Computed values

## C [Fd-3m], Be on C's site next to interstitial H, charge -1, Cs symmetry, local vibrational mode: the 2nd highest of 3
r2SCAN results
isotope shift of the harmonic wavenumber (D in place of the defect's H): -457.4 cm-1
harmonic H/D wavenumber ratio (D in place of the defect's H): 1.281
isotope shift of the harmonic wavenumber (¹³C in place of ¹²C at a C 1.12 Å from the defect's H): -10.6 cm-1

## quartz (silicon(IV) oxide) [P3₂21, No. 154], Cᵢ, charge 0, C1 symmetry, local vibrational mode: the highest of 2, mainly a stretch of O-C
r2SCAN results
remark: its lab check passed, but had no case like this
isotope shift of the harmonic wavenumber (¹³C in place of ¹²C at the defect's C): -36.1 cm-1
isotope shift of the harmonic wavenumber (¹⁸O in place of ¹⁶O at an O 1.23 Å from the defect's C): -40.4 cm-1

## hafnium dioxide [Pca2₁, No. 29], (F_O–Hᵢ) defect complex, charge 0, at a 3-fold site of O, C1 symmetry, local vibrational mode: the highest of 3
r2SCAN results
isotope shift of the harmonic wavenumber (D in place of the defect's H): -455.8 cm-1
harmonic H/D wavenumber ratio (D in place of the defect's H): 1.401

## elemental silicon, (Cᵢ–Nᵢ) defect complex, charge 0, Cs symmetry, local vibrational mode: the 4th highest of 6, shared by the defect's N and C
r2SCAN results
isotope shift of the harmonic wavenumber (¹⁵N in place of ¹⁴N at the defect's N): -13.4 cm-1
isotope shift of the harmonic wavenumber (¹³C in place of ¹²C at the defect's C): -15.4 cm-1

## InGaZnO4 [P2/m], N on O's site next to a vacancy of In, Ga and Zn ordered in rows, charge +2, C1 symmetry, local vibrational mode: the 2nd highest of 3, an asymmetric O-N-O stretch
r2SCAN results
remark: its lab check passed, but had no case like this
isotope shift of the harmonic wavenumber (¹⁵N in place of ¹⁴N at the defect's N): -25.3 cm-1

## ordered Hf₀.₅Zr₀.₅O₂ [Pc, No. 7], (La_Hf–Hᵢ) defect complex, polar orthorhombic phase, Hf and Zr in alternate (001) planes, charge 0, C1 symmetry, local vibrational mode: the 2nd highest of 2, a bend or wag of H across its bond to O
r2SCAN results
isotope shift of the harmonic wavenumber (¹⁸O in place of ¹⁶O at an O 0.97 Å from the defect's H): -2.1 cm-1

## monoclinic zirconium oxide [P2₁/c, No. 14], (Sc_Zr–Hᵢ) defect complex, charge 0, C1 symmetry, local vibrational mode: the highest of 3, mainly a stretch of O-H
r2SCAN results
remark: rough, as the stretch pulls hard on its neighbours
isotope shift of the harmonic wavenumber (D in place of the defect's H): -926.7 cm-1
harmonic H/D wavenumber ratio (D in place of the defect's H): 1.374
isotope shift of the harmonic wavenumber (¹⁸O in place of ¹⁶O at an O 0.98 Å from the defect's H): -10.8 cm-1

## 4H-carborundum, (Al_Si–B_Si) defect complex, 4H polytype, charge -1, Cs symmetry, local vibrational mode: the highest of 3
r2SCAN results
remark: may lie within the host's longitudinal optical band
isotope shift of the harmonic wavenumber (¹⁰B in place of ¹¹B at the defect's B): 20.0 cm-1

## α-aluminium oxide [R-3c, No. 167], C_Al, charge 0, C3 symmetry, local vibrational mode: the only one, 2-fold degenerate
r2SCAN results
remark: its lab check passed, but had no case like this
isotope shift of the harmonic wavenumber (¹³C in place of ¹²C at the defect's C): -29.0 cm-1

## C-type yttrium(III) oxide, Hᵢ, charge +1, C1 symmetry, local vibrational mode: the highest of 3, mainly a stretch of O-H
r2SCAN results
remark: rough, as the stretch pulls hard on its neighbours
isotope shift of the harmonic wavenumber (D in place of the defect's H): -888.3 cm-1
harmonic H/D wavenumber ratio (D in place of the defect's H): 1.372
isotope shift of the harmonic wavenumber (¹⁸O in place of ¹⁶O at an O 0.99 Å from the defect's H): -11.0 cm-1

## beta-gallia, (C_O–N_O) defect complex, charge -1, at a 3-fold site of O, C1 but nearly Cs symmetry, local vibrational mode: the highest of 2
r2SCAN results
remark: its lab check passed, but had no case like this; may lie within the host's longitudinal optical band
isotope shift of the harmonic wavenumber (¹⁵N in place of ¹⁴N at the defect's N): -3.5 cm-1

## zinc monoxide, (Li_Zn–Hᵢ) defect complex, charge 0, C3v symmetry, local vibrational mode: the 2nd highest of 5, a bend or wag of H across its bond to O, 2-fold degenerate
r2SCAN results
isotope shift of the harmonic wavenumber (⁶Li in place of ⁷Li at the defect's Li): 9.6 cm-1

## magnesium monoxide, (B_Mg–B_Mg) defect complex, charge 0, C2 symmetry, local vibrational mode: the highest of 6, shared by the defect's B and B
r2SCAN results
remark: its lab check passed, but had no case like this; the structure may be metastable in r2SCAN
isotope shift of the harmonic wavenumber (¹⁰B in place of ¹¹B at both of the defect's B): 63.0 cm-1

## gallium mononitride, (Fe_Ga–Hᵢ) defect complex, charge 0, Cs symmetry, local vibrational mode: the highest of 4, mainly a stretch of N-H
r2SCAN results
isotope shift of the harmonic wavenumber (D in place of the defect's H): -859.5 cm-1
harmonic H/D wavenumber ratio (D in place of the defect's H): 1.374
isotope shift of the harmonic wavenumber (¹⁵N in place of ¹⁴N at an N 1.03 Å from the defect's H): -6.1 cm-1

## molybdenite (molybdenum(IV) sulfide) [P6₃/mmc, No. 194], (C_S–Cl_S) defect complex, 2H polytype, at the measured lattice, charge -1, C3v symmetry, local vibrational mode: the highest of 2, 2-fold degenerate
r2SCAN results
isotope shift of the harmonic wavenumber (¹³C in place of ¹²C at the defect's C): -23.8 cm-1

## diamond-cubic Ge [Fd-3m], S on Ge's site next to interstitial O, at the measured lattice, charge 0, C1 symmetry, local vibrational mode: the 2nd highest of 4
r2SCAN results
isotope shift of the harmonic wavenumber (¹⁸O in place of ¹⁶O at the defect's O): -15.5 cm-1

## beta-trisilicon tetranitride, (B_Si–C_Si) defect complex, charge 0, C1 symmetry, local vibrational mode: the 3rd highest of 5, in a phonon gap
r2SCAN results
remark: its lab check passed, but had no case like this
isotope shift of the harmonic wavenumber (¹⁰B in place of ¹¹B at the defect's B): 3.9 cm-1

## bixbyite In2O3 [Ia-3], Al on In's site next to C on O's site, charge +4, C1 symmetry, local vibrational mode: the 3rd highest of 7 found about its light atoms
r2SCAN results
remark: its lab check passed, but had no case like this; further local modes may be missing
isotope shift of the harmonic wavenumber (¹³C in place of ¹²C at the defect's C): -6.6 cm-1

## BN [F-43m], interstitial H, charge +1, Cs symmetry, local vibrational mode: the highest of 2, mainly a stretch of N-H
r2SCAN results
remark: rough, as the stretch pulls hard on its neighbours
isotope shift of the harmonic wavenumber (D in place of the defect's H): -957.4 cm-1
harmonic H/D wavenumber ratio (D in place of the defect's H): 1.374
isotope shift of the harmonic wavenumber (¹⁵N in place of ¹⁴N at an N 1.00 Å from the defect's H): -6.4 cm-1

## aluminium nitride, (Si_Al–V_Al) defect complex, charge -1, C1 symmetry, local vibrational mode: the only one, mainly a stretch of N-Si
r2SCAN results
isotope shift of the harmonic wavenumber (³⁰Si in place of ²⁸Si at the defect's Si): -6.9 cm-1
isotope shift of the harmonic wavenumber (¹⁵N in place of ¹⁴N at an N 1.68 Å from the defect's Si): -21.9 cm-1

## gallium monoarsenide, (C_As–Hᵢ) defect complex, charge 0, C3v symmetry, local vibrational mode: the 4th highest of 4
r2SCAN results
isotope shift of the harmonic wavenumber (D in place of the defect's H): -14.2 cm-1
harmonic H/D wavenumber ratio (D in place of the defect's H): 1.033
isotope shift of the harmonic wavenumber (¹³C in place of ¹²C at the defect's C): -14.8 cm-1

## cubic boron monoarsenide, (Hᵢ–Hᵢ) defect complex, charge 0, C3v symmetry, local vibrational mode: the highest of 6, mainly a stretch of B-H
r2SCAN results
remark: the cell may be too small
isotope shift of the harmonic wavenumber (D in place of H at both of the defect's H): -702.7 cm-1
harmonic H/D wavenumber ratio (D in place of H at both of the defect's H): 1.366
isotope shift of the harmonic wavenumber (¹⁰B in place of ¹¹B at a B 1.18 Å from the defect's H): 9.0 cm-1

## zinc-blende SiGe [F-43m], interstitial F next to interstitial O, an ordered alloy, charge -1, Cs symmetry, local vibrational mode: the 6th highest of 7 found about its light atoms, in a phonon gap
r2SCAN results
remark: its lab check passed, but had no case like this; the defect has a further local mode, which wasn't calculated
isotope shift of the harmonic wavenumber (¹⁸O in place of ¹⁶O at the defect's O): -0.6 cm-1

## 2H-tungsten(IV) sulfide, (Cl_S–N_S) defect complex, 2H polytype, at the measured lattice, charge 0, C3v symmetry, local vibrational mode: the 3rd highest of 3, mostly of atoms other than the defect's N, in a phonon gap
r2SCAN results
remark: its lab check passed, but had no case like this
isotope shift of the harmonic wavenumber (¹⁵N in place of ¹⁴N at the defect's N): -0.1 cm-1